DFT results

NbWMo₂Se₈ (space group Pmm2), (010) in-plane biaxial strain of +3%, no out-of-plane cell relaxation by GFN1-xTB (tight binding) => average DOS within approximately ±0.4 eV of the Fermi level 0.333 states/eV per atom, energy relative to the unstrained structure 16.52 meV/atom, average in-plane stress (tensile positive) 4.232 GPa
Td-WTe₂, +2% [010] uniaxial strain, lateral dimensions fixed by r2SCAN+D3(BJ) => average DOS within approximately ±0.4 eV of the Fermi level 0.244 states/eV per atom, energy relative to the unstrained structure 5.525 meV/atom, uniaxial stress (+ tensile, − compressive) 3.269 GPa
Ti₂V₃MoN₆ (space group P3m1), under 15 GPa by vdW-DF-cx => average DOS within approximately ±0.4 eV of the Fermi level 0.620 states/eV per atom
CoNi₃Si₈ (space group Pm3̄m), biaxially strained by +0.5% in the (001) plane by r²SCAN (remark: doubtful) => average DOS within approximately ±0.4 eV of the Fermi level 0.141 states/eV per atom
Mn₅CdSe (space group P4/mmm), biaxially strained by +0.8% in the (001) plane by PBEsol => average DOS within approximately ±0.4 eV of the Fermi level 0.827 states/eV per atom, maximum site-projected spin moment 3.201 μ_B, energy relative to the unstrained structure 0.963 meV/atom, average in-plane stress (tensile positive) 1.417 GPa
FeSe (space group P63/mmc), no spin by PBEsol => average DOS within approximately ±0.4 eV of the Fermi level 1.143 states/eV per atom, energy difference E − E(FM start) 36.31 meV per Fe atom
WMo₅N₆ (space group C2/m), +2% [010] uniaxial strain by r²SCAN => average DOS within approximately ±0.4 eV of the Fermi level 0.450 states/eV per atom
Hf₂GeNbO₈ (space group Amm2) by PW91 => average DOS within approximately ±0.4 eV of the Fermi level 0.113 states/eV per atom
Cd₃MgCu₂O₆ (space group P31m) by PBEsol => average DOS within approximately ±0.4 eV of the Fermi level 0.516 states/eV per atom, DOS spin polarization near EF -55.67 %, maximum site-projected spin moment 0.576 μ_B
TaVN₂ (space group P6̄), under 4.5 GPa by PBEsol => average DOS within approximately ±0.4 eV of the Fermi level 0.237 states/eV per atom
Au₄In₇Bi (space group Amm2), biaxially strained by +0.8% in the (100) plane by PBEsol => average DOS within approximately ±0.4 eV of the Fermi level 0.356 states/eV per atom
W₂CrO₉ (space group P3̄m1) by PBEsol (remark: doubtful) => average DOS within approximately ±0.4 eV of the Fermi level 0.387 states/eV per atom
W₂Mo₂Se₃Te₅ (space group Pm), biaxially strained by +0.75% in the (001) plane by PBE+D3(BJ) => average DOS within approximately ±0.4 eV of the Fermi level 0.311 states/eV per atom, energy relative to the unstrained structure 1.440 meV/atom, average in-plane stress (tensile positive) 1.326 GPa
MnFe2Ni9 (space group P-3m1), +1.5% biaxial strain in the (0001) plane by PBE => average DOS within approximately ±0.4 eV of the Fermi level 0.802 states/eV per atom, DOS spin polarization near EF -37.69 %, maximum site-projected spin moment 3.170 μ_B
Sc6TeSe5 (space group P3m1) by PBE+D3(BJ) => average DOS within approximately ±0.4 eV of the Fermi level 0.518 states/eV per atom
cubic Ti₂C by PBE => average DOS within approximately ±0.4 eV of the Fermi level 0.551 states/eV per atom
AlB2N3 (space group P63/mmc) by rev-vdW-DF2 => average DOS within approximately ±0.4 eV of the Fermi level 0.385 states/eV per atom
Sb (space group I4₁/amd) by PBEsol => average DOS within approximately ±0.4 eV of the Fermi level 0.527 states/eV per atom, highest Γ-point phonon frequency of the simulation cell 103.8 1/cm
Ta3V3B8 (space group Cm) by r²SCAN => average DOS within approximately ±0.4 eV of the Fermi level 0.327 states/eV per atom
Co₃PtNi₄Si₄ (space group Pm), [010]–[100] shear strain: +3.6% by vdW-DF => average DOS within approximately ±0.4 eV of the Fermi level 0.624 states/eV per atom
ZrHf₇Si₈ (space group Pmmm), under 8 GPa by rSCAN => average DOS within approximately ±0.4 eV of the Fermi level 0.434 states/eV per atom
WMo₂ReS₈ (space group P3m1), [11̄00]–[112̄0] shear strain: +1.5% by PBE+D3(BJ) => average DOS within approximately ±0.4 eV of the Fermi level 0.257 states/eV per atom, energy relative to the unstrained structure 0.956 meV/atom, τ 1.178 GPa
Zr₄GeSi₇ (space group C2) by revTPSS => average DOS within approximately ±0.4 eV of the Fermi level 0.328 states/eV per atom
Ru4Pt2NiAl7 (space group P4mm), -1.6% uniaxial strain along [110] by WC => average DOS within approximately ±0.4 eV of the Fermi level 0.448 states/eV per atom